trisilylamine adsorbed on hydroxylated rutile SnO2(110), with 4.7 terminal OH and 4.7 bridging OH per nm², coverage 0.78 per nm², intact by r2SCAN+rVV10 (remark: not checked against measurements; depends on the slab's thickness; at best metastable, as a reacted form is lower in r2SCAN+rVV10) → adsorption energy E_ads (negative = exothermic) -0.54 eV
ethanethiol on the clean Pd(111) surface, coverage 0.95 per nm², intact by rev-vdW-DF2 (remark: the same calculation in r2SCAN+rVV10 missed its lab check) → adsorption energy E_ads (negative = exothermic) -1.32 eV
Mo(NMe2)4 adsorbed on Mo(110), with half a layer of O in threefold hollows (2×1), coverage 0.89 per nm², intact by rev-vdW-DF2 (remark: not checked against measurements) → adsorption energy E_ads (negative = exothermic) -2.26 eV
HNMe2 adsorbed on α-quartz SiO2(0001) with 9.7 geminal silanols per nm², coverage 0.70 per nm², intact by RPBE-D3//r2SCAN+rVV10 (remark: the same calculation in r2SCAN+rVV10 missed its lab check) → adsorption energy E_ads (negative = exothermic) -0.72 eV